First-principles data

monoclinic HfO2 (space group P21/c, monoclinic), Ta incorporated on the Hf sublattice, charge -1, spin 1, about C1 symmetry, nucleus: Hf with 7 O at 2.06 to 2.24 Å, 4.04 Å from the atom with the most spin; r2SCAN on HSE06 geometries (remark: hardly checked against measurements for such a metal; the isotropic part lacks core polarization); A_iso(¹⁷⁷Hf): 3.56 MHz; axial hyperfine constant b of hafnium-177 with A∥ = a + 2b: 0.32 MHz